DFT results

Crystal  Symmetry  Functional  Largest component of the Pockels tensor [pm/V]  Maximum electro-optic figure of merit n³r [pm/V]  Largest electro-optic n³r normalised to the permittivity along the field [pm/V]
KBrO₃ (potassium bromate)  R3m, No. 160  r2SCAN  3.98  16.1  2.84
layered perovskite strontium pyroniobate  Cmc2₁, No. 36  r2SCAN  23.2  218  5.63
Li₃VO₄·8H₂O  P1, No. 1  r2SCAN and r2SCAN+rVV10  2.87  10.5  2.02
InAl₂As₃  Cc, No. 9  r2SCAN and r2SCAN+rVV10  2.00  55.8  4.86
YNbRh2Bi2  Pmn21  r2SCAN  1.25  106  4.10
hexagonal lithium iodide  -  r2SCAN and r2SCAN+rVV10  1.29  7.01  1.43
BaAg₂SnSe₃S  P1, No. 1  r2SCAN and r2SCAN+rVV10  7.20  128  9.72
SrAsO3  P1  r2SCAN  3.14  16.3  1.93